Compound  Symmetry  System  Functional  Remark  Density of states within about 0.2 eV of the Fermi energy [states/eV per atom]
Ag8In  I4/mmm  (001) surface, 4.1 Å film  HSEsol  doubtful  0.287
Pt4Si  P4/nmm  (100) surface, 7.9 Å film  BLYP  doubtful  0.679
Ti3Al7(110) surface  C2/m  7.5 Å thick  r²SCAN+rVV10  -  0.466
ZrTiMo2C4  C2/m  -  DFT-LDA  -  0.340